{"formula": "CaMg2Zn3", "sg": "P4/mmm", "xc": "HSE06", "remark": "without LO-TO splitting", "top optical phonon [cm⁻¹]": 223}
{"formula": "Pt5Au", "sg": "P4/mmm", "case": "at 15 GPa", "xc": "PET-OMAD-S (machine-learned potential)", "remark": "without LO-TO splitting", "top optical phonon [cm⁻¹]": 217}
{"formula": "tetragonal WIr2Ga", "sg": "P4/mmm", "xc": "PET-OMat-S (machine-learned potential)", "remark": "without LO-TO splitting", "top optical phonon [cm⁻¹]": 228}
{"formula": "BiAsSe", "sg": "C2/m", "case": "at 1 GPa", "xc": "MACE-MPA-0+D3(BJ) (machine-learned potential)", "remark": "without LO-TO splitting", "top optical phonon [cm⁻¹]": 194}